Simulation summary

Q: What does r²SCAN give for CrIr in Cmmm?
A: The lattice constant a is 5.691 Å, the lattice constant b is 6.708 Å, the lattice constant c is 2.692 Å, the density is 15.78 g/cm³, the mean distance to the nearest neighbour is 2.404 Å and the shortest distance between two atoms is 2.201 Å.

Task: estimate the r²SCAN+rVV10 result for P substituting for S (site 1 of 2) in Ge4SSe3 in Pm (1 in 4).
Answer: substitution energy 1.6 eV

Q: What does rev-vdW-DF2 give for rhombohedral chromium(III) chloride in R-3?
A: The formation energy is -1.3 eV/atom.
Measurements on CrCl3 (phase not stated) find a formation enthalpy of -556.5 kJ/mol (298 K).

Q: What does PET-OMat-S (machine-learned potential) give for a neutral chlorine vacancy defect (VCl) in double perovskite cesium sodium iron chloride in Fm-3m (30-site supercell, all Δμ = 0 relative to the elemental phases)?
A: The formation energy is 1.2 eV.